DFT results

* conversion of adsorbed CHC(O)CHC(CH)O and adsorbed oxygen into adsorbed CHC(O)CC(CH)O and adsorbed OH on Ir(100): optB88-vdW//rev-vdW-DF2 (remark: not checked against measurements) ΔE$_r$ (each adsorbed species calculated separately) -0.45 eV
* reaction Zr(MeCp)(CH3)* → Zr(MeCp)* + CH3* on Al-terminated D023-ZrAl3(110): optB88-vdW//rev-vdW-DF2 (remark: this method puts whole depositions too far uphill) ΔE$_r$ (each adsorbed species calculated separately) -0.14 eV